HSE06, on r²SCAN+rVV10's cells predicts that Cs₂AgSbI₆ [P3̄m1] has a HSE06 bandgap pressure coefficient dE_g/dP of -203.1 meV per GPa.

HSE06, on r²SCAN's cells predicts that Cs2CuAuO2 [Fmmm] has a HSE06 bandgap pressure coefficient dE_g/dP of -40.0 meV per GPa.